Calculations on BiPtScO6 (P42nm) (T/K = 300) with r2SCAN yield an upper cut-off frequency enclosing 50% of the integrated spectral thermal conductivity κ(ω) of 62 cm⁻¹ and an upper cut-off frequency enclosing 90% of the integrated spectral thermal conductivity κ(ω) of 127 cm⁻¹.
With r2SCAN, we obtain for cubic ZnS (T/K = 300) an upper cut-off frequency enclosing 50% of the integrated spectral thermal conductivity κ(ω) of 55 cm⁻¹ and an upper cut-off frequency enclosing 90% of the integrated spectral thermal conductivity κ(ω) of 104 cm⁻¹.